formula	symmetry	system	experiment	functional	remark	result
Mg2Pb	-	(110) film, about 10 Å thick, with Cd for the outermost Pb	-	r²SCAN	-	density of states within about 0.2 eV of the Fermi level 0.515 states/eV per atom
Si4C3Ge	P-4m2, no. 115	P at the C position (site 2 of 2), 1 out of 12	-	PBEsol	doubtful	density of states within about 0.4 eV of the Fermi level 0.182 states/eV per atom
ordered MoS0.5Se1.5	P3m1, no. 156	neutral Se on the S site, 24 atoms per supercell	-	r2SCAN0	-	theoretical widest gap near the Fermi level 1.977 eV; theoretical gap between filled and empty levels 1.977 eV
titanium dioxide-II	Pbcn, no. 60	(001) surface, thickness t = 4.9 Å	TiO2 (rutile, P42/mnm): mean surface energy = 2.2 J/m² (calorimetry)	PET-OMat-S+D3(BJ) (machine-learned potential)	-	surface energy 1.20 J/m2
HfPtSi2	Pmn21, no. 31	neutral Pt monovacancy, 32-atom supercell, elemental reference states	-	PET-MAD-S 1.6 (machine-learned potential)	-	defect formation energy 2.16 eV
ordered Ta0.25Nb0.75N	Imm2, no. 44	(100) surface, thickness t = 7.4 Å	-	PBEsol	-	surface energy 2.94 J/m2
BeZn3S3Se	R3m, no. 160	(11-20) surface, thickness t = 9.4 Å	-	PBEsol	-	surface energy 0.41 J/m2
beta-silicon nitride	P63/m, no. 176	(0001) surface, thickness t = 4.4 Å	-	PW91	-	ionization energy 5.90 eV
Hf2Si2SeS	P4mm	-	-	PET-OMAD-S (machine-learned potential)	-	shear modulus (Hill average) 79.66 GPa; Young's modulus (Hill average) 197.8 GPa; elastic constant C11 232.5 GPa; elastic constant C12 94.27 GPa; elastic constant C13 83.45 GPa; elastic constant C33 175.3 GPa
alpha-lead(II) oxide	P4/nmm, no. 129	two-dimensional structure, 4-layer stack	-	HSE06@PBE	-	ionization energy 4.82 eV
In6Te3Se2S	-	two-dimensional structure	-	LAK	-	theoretical band gap 2.01 eV
B3 aluminum arsenide	-	(110) surface, thickness t = 10.1 Å	-	PBE	-	surface energy 0.72 J/m2